Computed values

With harmonic transition-state theory on rev-vdW-DF2, we obtain for the reaction Ti(NH3)(Cp)* → Ti(NH3)* + (Cp)* on N/Ti-terminated TiN(100) (remark: this method missed its lab check on barriers) a log₁₀ of the forward rate constant k_f (s⁻¹) at 200 °C of -7.4, a log₁₀ of the forward rate constant k_f (s⁻¹) at 300 °C of -3.8, a log₁₀ of the forward rate constant k_f (s⁻¹) at 400 °C of -1.2 and a log10 of the reverse reaction rate per site in s⁻¹ at unit coverages and 300 °C of 9.4.